Calculations on a Ca atom occupying a Hf lattice site next to an O-site vacancy (Ca_Hf–V_O) in monoclinic hafnium oxide [No. 14] (charge +1, spin 1/2, on the O site with 3 Hf at a mean 2.08 Å, about C1 symmetry, nucleus: Hf with 7 O at 2.02 to 2.24 Å, 2.12 Å from the atom with the most spin) with DD-PBE0 on HSE06 geometries (remark: this charge is never the stable one) yield a Voronoi atomic spin population ρ of -0.011 electrons. With PBEsol on HSE06 geometries, we obtain for S on C's site next to interstitial O in 4H-SiC [P63mc] (4H polytype, charge +1, spin 1/2, on the quasi-cubic site of C, about C1 symmetry, nucleus: Si with 1 O at 1.78 Å and 4 C at 1.90 to 1.95 Å, 1.9 Å from the atom with the most spin) (remark: this charge is never the stable one) a Voronoi atomic spin population ρ of -0.005 electrons.